Computed values

When a Ga_Sn center (8-fold site) in Ni6Cu4Sn3Bi (space group Cm, No. 8) (on 1 of 9 sublattice sites) is calculated with HSE06, the density of states within about 0.4 eV of the Fermi energy is 0.321 states/eV per atom.
We ran HISS on V substituting for Ti in LaTiAlGe2 (space group I-4m2) (1 in 5) and found that its density of states within about 0.4 eV of the Fermi energy is 0.352 states/eV per atom, its spin polarization ratio near the Fermi energy is -3.64 %, its total spin magnetic moment of the cell is 0.407 μ_B and its highest spin moment of any atom is 2.704 μ_B.
We ran BEEF-vdW on Cr8Co (space group C2/m, No. 12) and found that its density of states within about 0.4 eV of the Fermi energy is 1.028 states/eV per atom, its spin polarization ratio near the Fermi energy is 9.56 % and its highest spin moment of any atom is 1.368 μ_B.
We ran r²SCAN on a Pt_Pd center in B2 PdIn (on 1 of 16 sublattice sites) and found that its density of states within about 0.4 eV of the Fermi energy is 0.323 states/eV per atom.
When Ba4PdCuZn2 (space group P-6m2, No. 187) is calculated with vdW-DF3-opt1, the density of states within about 0.4 eV of the Fermi energy is 0.869 states/eV per atom.
When Ag3Al5 (space group P4mm) is calculated with HSE06, the density of states within about 0.4 eV of the Fermi energy is 0.260 states/eV per atom.
When Cu2HgSnSe3Te (space group Cm) is calculated with r²SCAN, the density of states within about 0.4 eV of the Fermi energy is 0.137 states/eV per atom.
When a Sb_Rh (q = 0) center in VRhSb (space group F-43m, No. 216) (periodic cell with 24 atoms) is calculated with r²SCAN, the density of states within about 0.4 eV of the Fermi energy is 0.625 states/eV per atom, the spin polarization ratio near the Fermi energy is 84.24 %, the total spin magnetic moment of the cell is 13.99 μ_B and the highest spin moment of any atom is 1.950 μ_B.
When a W_Mo (q = 0) center (site 4 of 4) in W5Mo7 (space group P2/m, No. 10) (periodic cell with 24 atoms) is calculated with PBEsol, the density of states within about 0.4 eV of the Fermi energy is 0.573 states/eV per atom.
When a Zn_Al center in Y3Ni6Al2 (space group Im-3m, No. 229) (on 1 of 8 sublattice sites) is calculated with HSE06, the density of states within about 0.4 eV of the Fermi energy is 0.411 states/eV per atom.
When Ni substituting for Cu (next to 6 Co and 6 Cu) in Co3Cu4 (space group R-3m) (6.25% Ni) is calculated with r²SCAN, the density of states within about 0.4 eV of the Fermi energy is 0.621 states/eV per atom, the spin polarization ratio near the Fermi energy is -52.22 %, the total spin magnetic moment of the cell is 21.84 μ_B and the highest spin moment of any atom is 1.921 μ_B.
We ran LDA on a Ti_V center (next to 3 Ge and 7 Si) in V2Mo2Ge3Si5 (space group Amm2, No. 38) (on 1 of 6 sublattice sites) and found that its density of states within about 0.4 eV of the Fermi energy is 0.357 states/eV per atom.